compound & symmetry & system & method & result \\
\hline
Ta5CoSi2 & P-4m2, no. 115 & - & DFT (PBEsol) & volume 15.4 Å^3/atom \\
TiNiSi2 & P4/mmm, no. 123 & - & DFT (PBEsol) & volume 12.4 Å^3/atom \\
SrLi6Zn4 & P-6m2 & on the lattice of SrMg6Zn4 & DFT (r2SCAN) & density of states within about 0.4 eV of the Fermi energy 0.459 states/eV per atom; GH 7.96 GPa; E_Hill 20.89 GPa; elastic constant C11 29.75 GPa; elastic constant C12 8.33 GPa; elastic constant C13 17.27 GPa \\
Ti2NiCd5 & I4/mmm & - & HISS & density of states within about 0.2 eV of the Fermi energy 0.547 states/eV per atom \\